Compound; Space group; Functional; Volume per atom [Å³ per atom]
monoclinic Pb4TiO6; Cc; r2SCAN+rVV10; 18.3